Simulation summary

HSEsol predicts that the (100) surface of Hf5CN4 (C2/m) (9.2 Å film) has a density of states within about 0.2 eV of the Fermi energy of 0.217 states/eV per atom.
PBEsol predicts that the (101̄1) surface plane of FeRh₄Si₂ (R3̄m) (6.9 Å thick) has a density of states within about 0.2 eV of the Fermi energy of 0.615 states/eV per atom, a spin polarization near the Fermi level of -14.61 % and a maximum site-projected spin moment of 3.017 μ_B.
PBEsol gives the (101) surface plane of Ta₄IrCo (P4/mcc) (3.9 Å thick) a density of states within about 0.2 eV of the Fermi energy of 1.196 states/eV per atom.
PBEsol predicts that the (110) surface plane of WRu₂Zn (Fm3̄m) (4.3 Å thick) has a density of states within about 0.2 eV of the Fermi energy of 0.901 states/eV per atom.
r2SCAN+SOC predicts that the (100) surface plane of BaMgAgGe₂ (I4̄m2) (6.8 Å thick) has a density of states within about 0.2 eV of the Fermi energy of 0.452 states/eV per atom.
optB86b-vdW gives the (100) surface plane of BaAgGaGe₂ (I4̄m2) (4.6 Å thick) a density of states within about 0.2 eV of the Fermi energy of 0.542 states/eV per atom.
HSE06 gives ScRuIn (P6̄2m) a density of states within about 0.2 eV of the Fermi energy of 0.605 states/eV per atom.
r2SCAN gives the (110) surface plane of MnCoGa (I4mm) (8.3 Å thick) a density of states within about 0.2 eV of the Fermi energy of 0.290 states/eV per atom, a spin polarization near the Fermi level of 46.17 % and a maximum site-projected spin moment of 3.836 μ_B.
TM predicts that a 2D form of HfTaSnSe₆ (Cm) (1L) has a density of states within about 0.2 eV of the Fermi energy of 0.242 states/eV per atom.
BEEF-vdW predicts that the (110) surface plane of Ta₂Nb₂CrN₅ (I4mm) (4.3 Å thick) (remark: not the ground state) has a density of states within about 0.2 eV of the Fermi energy of 0.548 states/eV per atom, a spin polarization near the Fermi level of 4.60 % and a maximum site-projected spin moment of 2.710 μ_B.
PBEsol predicts that the (111) surface of Se (Pm-3m) (9.7 Å film) (remark: doubtful) has a density of states within about 0.2 eV of the Fermi energy of 0.418 states/eV per atom.
TASK predicts that Co₂N (Pnnm) (remark: doubtful: the average over energy may be far from the value at the Fermi level itself, and can even change the other way) has a density of states within about 0.2 eV of the Fermi energy of 0.822 states/eV per atom.